First-principles data

[LAK on r2SCAN geometries] amorphous form of InGaZnO₄, Ga atom (neighbours O at 1.88, 1.91, 1.95, 1.99 and 2.17 Å; nearest metal Zn at 3.07 Å; 4.42 Å from the defect) at an O vacancy (charge +1; the missing O was bonded to 3 In and 1 Ga; nearest metals In at 2.1 Å, In at 2.2 Å, In at 2.3 Å, Ga at 2.3 Å and Ga at 3.3 Å) (remark: a learned potential made the glass; it may ionize in a larger cell; this form is never the stable one in HSE06): net s spin on the atom (in its PAW sphere) = 0.005 electrons, net p spin on the atom (in its PAW sphere) = 0.004 electrons, net d spin on the atom (in its PAW sphere) = 0.001 electrons